DFT results

compound & space group & case & functional & result \\
\hline
Cu$_{2}$ZrTe$_{3}$(100) surface & No. 12 & - & r²SCAN+rVV10 & electron work function 4.50 eV \\
Nb$_{6}$RuZn & No. 123 & - & DFT (r2SCAN) & density 8.83 g/cc; formation energy with respect to competing phases 119 meV/atom; cohesive energy 5.86 eV atom⁻¹; density of states at the Fermi level 1.00 per eV per atom \\
Tb2PtZn & P21/m & neutral Zn vacancy, Zn-rich & DFT (r2SCAN) & formation enthalpy 0.92 eV \\
Sc$_{11}$Ga$_{20}$CrO$_{48}$ & No. 1 & - & hybrid DFT (HSE06) & calculated smallest direct band-gap energy E$_{g}$,dir 4.46 eV \\